Calculated properties

| Formula | Theory | Phonon-limited resistivity at 300 K along the best direction [μΩ cm] | Ratio of the highest to the lowest resistivity by direction | Phonon-limited resistivity at 77 K by Ziman's formula [μΩ cm] | Rise of the phonon-limited resistivity with temperature at 300 K [% per K] | Drude lifetime of the electrons at 300 K [fs] | Plasma energy in PBEsol [eV] |
|---|---|---|---|---|---|---|---|
| D022 TaGa3 | PBEsol | 26.34 | 1.10 | 4.45 | 0.36 | 25.3 | 2.67 |